First-principles data

compound & symmetry & functional & remark & result \\
\hline
In$_{2}$GaSbAs$_{4}$ & I$\bar{4}$2m, tetragonal & r²SCAN & - & density 5.287 g/cm³; mean nearest-neighbour (NN) spacing 2.549 Å; lattice constant a 6.210 Å; c 11.74 Å; average Sb-site bond length (4 nearest neighbors) 2.802 Å \\
Mn$_{4}$ZnGaC$_{2}$ & P$\bar{6}$m2, hexagonal & LDA & - & computed energy gap 0.00 eV \\
Nb$_{4}$Zn$_{3}$ & P6/mmm, hexagonal & HSE06 & - & elastic stiffness coefficient c$_{33}$ 329.2 GPa; elastic stiffness coefficient c$_{44}$ 89.78 GPa; Poisson's ratio (Voigt–Reuss–Hill average) 0.231; longitudinal sound velocity v$_{l}$ (polycrystalline) 6.102 km s⁻¹; isotropic aggregate V$_{S}$ 3.611 km s⁻¹; Debye temperature from elastic constants 471.6 K \\
Y$_{4}$Zn$_{2}$Al & R$\bar{3}$m, rhombohedral & MACE-MPA-0 (machine-learned potential) & without LO-TO splitting & highest Γ-point phonon frequency 215 cm-1 \\
Ga$_{4}$AlN$_{2}$As$_{3}$ & R3m, rhombohedral & r²SCAN & - & lattice constant a 3.671 Å; c 45.54 Å; density 5.236 g/cm³; mean nearest-neighbour (NN) spacing 2.170 Å; minimum first-shell distance around As 2.340 Å; longest As bond length in the first coordination shell 2.444 Å \\
Sc$_{4}$AlC$_{2}$Pb & P$\bar{6}$m2, hexagonal & PBEsol & - & elastic stiffness coefficient c$_{33}$ 184.3 GPa; elastic stiffness coefficient c$_{44}$ 52.10 GPa; Poisson's ratio (Voigt–Reuss–Hill average) 0.227; longitudinal sound velocity v$_{l}$ (polycrystalline) 5.887 km s⁻¹; isotropic aggregate V$_{S}$ 3.498 km s⁻¹; Debye temperature from elastic constants 441.9 K \\
Hf$_{5}$ZrZn$_{2}$O$_{2}$ & Amm2, orthorhombic & PET-OMAD-S (machine-learned potential) & - & average volume per atom 15.9 Å³ per atom \\
VNiCoGa & F$\bar{4}$3m, cubic & PBEsol & - & average DOS within approximately ±0.2 eV of the Fermi level 1.181 states/eV per atom; average Fermi velocity 1.630 10⁵ m/s; electron spin polarization in an energy window around E$_{F}$ -22.90 %; max. atomic spin moment m$_{s}$ 0.422 μ_B \\